| Compound | Symmetry | Theory | Remark | net magnetization [Bohr magnetons per atom] |
|---|---|---|---|---|
| Cu2Se4SiZn | Pmn2_1, orthorhombic | HSEsol | - | 0.00 |
| RbRh2VSe6 | C2/m | r2SCAN+rVV10 | the magnetic order is undecided | 0.16 |
| BeIrLaPtSi | P4/nmm, tetragonal | DFT (PBE) | - | 0.00 |
| F8FeMn | C2/m, monoclinic | r2SCAN+U | - | 0.00 |
| C2N2PtZn | C2/c, monoclinic | r2SCAN meta-GGA | - | 0.00 |
| SeTeZr | P3m1, trigonal | r2SCAN+D4 | - | 0.00 |
| CrO6Pb2Ta | Fm-3m, cubic | r2SCAN meta-GGA | - | 0.00 |
| PtSi3Y | Cmmm, orthorhombic | r2SCAN meta-GGA | - | 0.00 |
| Ag4BaK | P6/mmm, hexagonal | r2SCAN meta-GGA | - | 0.00 |
| Br7GaLa6 | Fm-3m, cubic | r2SCAN+U | - | 0.00 |
| Cs4FeO4 | P4_2/n, tetragonal | DFT (PBE) | - | 0.00 |
| Ba2FeO6Ta | Fm-3m, cubic | r2SCAN meta-GGA | - | 0.00 |